First-principles data

With r²SCAN, we obtain for ordered Hf0.6Zr0.4N (space group R-3m, rhombohedral) a density of states within about 0.4 eV of the Fermi level of 0.313 states/eV per atom.
With r²SCAN, we obtain for Pb substituting for Mg in MgGa3 (space group P63/mmc) (1 in 6) a density of states within about 0.4 eV of the Fermi level of 0.399 states/eV per atom.
Calculations on a W-for-Mo substitution (WMo) (site 2 of 2) in δ-molybdenum mononitride (space group P6_3mc, hexagonal) (12.5% W) with GGA-PBE yield a density of states within about 0.4 eV of the Fermi level of 0.407 states/eV per atom.
Calculations on Nb2CN (space group P3m1, trigonal) with r²SCAN yield a density of states within about 0.4 eV of the Fermi level of 0.384 states/eV per atom.
Calculations on CsCl-type MgAg with PBE+D4 yield a density of states within about 0.4 eV of the Fermi level of 0.269 states/eV per atom.
With GGA-PBEsol, we obtain for a W-for-Hf substitution (WHf) in HfTa2NbN4 (space group P-6m2, hexagonal) (1 in 4) a density of states within about 0.4 eV of the Fermi level of 0.244 states/eV per atom.
With GGA-PBE, we obtain for a neutral O interstitial (O_i) in β-niobium subnitride (27-atom cell) a density of states within about 0.4 eV of the Fermi level of 0.462 states/eV per atom.
With GGA-PBEsol, we obtain for Sn substituting for Si in orthorhombic PtSi (space group Pnma) (1 in 16) a density of states within about 0.4 eV of the Fermi level of 0.241 states/eV per atom.